DFT results

Calculations on NpInLi2O6 in #146 with r2SCAN meta-GGA yield a mean Bader charge on lithium atoms of 0.91 e, a mean Bader charge on indium atoms of 2.03 e, a mean Bader charge on neptunium atoms of 2.95 e and a mean Bader charge on oxygen atoms of -1.13 e. Calculations on UOS in P4/nmm with r2SCAN meta-GGA yield a mean Bader charge on uranium atoms of 2.40 e, a mean Bader charge on oxygen atoms of -1.27 e and a mean Bader charge on sulfur atoms of -1.13 e. With r2SCAN+rVV10, we obtain for La2CaTe3 in #164 a mean Bader charge on calcium atoms of 1.46 e, a mean Bader charge on lanthanum atoms of 1.50 e and a mean Bader charge on tellurium atoms of -1.49 e. Calculations on MgTa2N4 in Cmcm with r2SCAN meta-GGA yield a mean Bader charge on magnesium atoms of 1.75 e, a mean Bader charge on tantalum atoms of 2.60 e and a mean Bader charge on nitrogen atoms of -1.74 e. With r2SCAN+U, we obtain for PuYCsBr6 in #163 a mean Bader charge on cesium atoms of 0.89 e, a mean Bader charge on yttrium atoms of 2.08 e, a mean Bader charge on plutonium atoms of 1.54 e and a mean Bader charge on bromine atoms of -0.75 e. Calculations on Pa2Rb3Se5Cl2 in #139 with r2SCAN+rVV10 yield a mean Bader charge on rubidium atoms of 0.85 e, a mean Bader charge on protactinium atoms of 2.20 e, a mean Bader charge on selenium atoms of -1.09 e and a mean Bader charge on chlorine atoms of -0.76 e. With r2SCAN meta-GGA, we obtain for Rb3Cu8Se6 in C2/m a mean Bader charge on rubidium atoms of 0.79 e, a mean Bader charge on copper atoms of 0.34 e and a mean Bader charge on selenium atoms of -0.85 e. With r2SCAN meta-GGA, we obtain for GaNi2Sc in #194 a mean Bader charge on scandium atoms of 1.59 e, a mean Bader charge on nickel atoms of -0.78 e and a mean Bader charge on gallium atoms of -0.03 e. With r2SCAN meta-GGA, we obtain for Pt6NiCo in #123 a mean Bader charge on cobalt atoms of 0.79 e, a mean Bader charge on nickel atoms of 0.53 e and a mean Bader charge on platinum atoms of -0.22 e. With r2SCAN meta-GGA, we obtain for PbGeO3 (lead metagermanate) in #148 a mean Bader charge on lead atoms of 1.41 e, a mean Bader charge on germanium atoms of 2.47 e and a mean Bader charge on oxygen atoms of -1.29 e. With r2SCAN meta-GGA, we obtain for Nb2Ti2LaNa3O12 in #5 a mean Bader charge on sodium atoms of 0.90 e, a mean Bader charge on lanthanum atoms of 2.17 e, a mean Bader charge on titanium atoms of 2.35 e, a mean Bader charge on niobium atoms of 2.85 e and a mean Bader charge on oxygen atoms of -1.27 e. Calculations on C15b InCu4Yb with r2SCAN meta-GGA yield a mean Bader charge on ytterbium atoms of 1.35 e, a mean Bader charge on copper atoms of -0.33 e and a mean Bader charge on indium atoms of -0.02 e. Calculations on C14H16Cu2I2N2S in #2 with r2SCAN+rVV10 yield a mean Bader charge on nitrogen atoms of -1.32 e, a mean Bader charge on hydrogen atoms of 0.06 e, a mean Bader charge on copper atoms of 0.47 e, a mean Bader charge on carbon atoms of 0.12 e, a mean Bader charge on sulfur atoms of 0.01 e and a mean Bader charge on iodine atoms of -0.51 e. Calculations on Hf2Nb2Pd in I4/mmm with r2SCAN meta-GGA yield a mean Bader charge on hafnium atoms of 1.05 e, a mean Bader charge on niobium atoms of -0.28 e and a mean Bader charge on palladium atoms of -1.55 e. Calculations on InPtSb in #129 with r2SCAN meta-GGA yield a mean Bader charge on platinum atoms of -1.15 e, a mean Bader charge on indium atoms of 0.73 e and a mean Bader charge on antimony atoms of 0.42 e. With r2SCAN meta-GGA, we obtain for SrCa2Ni in C2/m a mean Bader charge on calcium atoms of 0.99 e and a mean Bader charge on nickel atoms of -2.12 e. With r2SCAN+rVV10, we obtain for C6N3S2F4 in #15 a mean Bader charge on carbon atoms of 0.85 e, a mean Bader charge on nitrogen atoms of -1.32 e, a mean Bader charge on sulfur atoms of 0.76 e and a mean Bader charge on fluorine atoms of -0.67 e. With r2SCAN+rVV10, we obtain for Bi4Mg2Ba3 in #12 a mean Bader charge on barium atoms of 1.28 e, a mean Bader charge on magnesium atoms of 1.46 e and a mean Bader charge on bismuth atoms of -1.69 e. Calculations on ZrCs2Br4Cl2 in #12 with r2SCAN+rVV10 yield a mean Bader charge on cesium atoms of 0.87 e, a mean Bader charge on zirconium atoms of 2.34 e, a mean Bader charge on bromine atoms of -0.67 e and a mean Bader charge on chlorine atoms of -0.71 e. With r2SCAN meta-GGA, we obtain for Th2O(PO4)2 in Cmce a mean Bader charge on thorium atoms of 2.91 e, a mean Bader charge on phosphorus atoms of 3.89 e and a mean Bader charge on oxygen atoms of -1.51 e. Calculations on Sc5Se4 in #87 with r2SCAN meta-GGA yield a mean Bader charge on scandium atoms of 1.29 e and a mean Bader charge on selenium atoms of -1.61 e. Calculations on Ag2PdS2O8 in #2 with r2SCAN meta-GGA yield a mean Bader charge on silver atoms of 0.80 e, a mean Bader charge on palladium atoms of 1.01 e, a mean Bader charge on sulfur atoms of 4.02 e and a mean Bader charge on oxygen atoms of -1.33 e. With r2SCAN+U, we obtain for BaSr2Cr2O8 in C2 a mean Bader charge on barium atoms of 1.63 e, a mean Bader charge on strontium atoms of 1.66 e, a mean Bader charge on chromium atoms of 2.07 e and a mean Bader charge on oxygen atoms of -1.14 e. With r2SCAN+rVV10, we obtain for Al2Se3 (aluminium selenide) in #156 a mean Bader charge on aluminum atoms of 2.22 e and a mean Bader charge on selenium atoms of -1.48 e.